Calculated properties

Q: What does PBEsol on HSE06 bands + SOC give for GaAl2BN4 (space group I-4) (under 9 GPa pressure) (remark: doubtful)?
A: The c-axis μ_p at 300 K is 80.59 cm2/V·s.

Q: What does PBEsol on HSE06 bands + SOC give for BaAlSnH (space group P3m1) (remark: doubtful)?
A: The c-axis μ_p at 300 K is 173.1 cm2/V·s.